| Compound | Space group | System | Theory | Remark | Result |
|---|---|---|---|---|---|
| In2Al4O9 | P-3c1 | interstitial Sc | r²SCAN | - | volume that one added Sc atom takes up 61.0 Å³; change of the cell's net moment with one Sc atom added 0.00 μB |
| Nb4 O6 Sr1 | P4/mmm | point defect Sc_i | r²SCAN | with one Nb atom pushed out of its site | volume that one added Sc atom takes up 9.3 Å³ |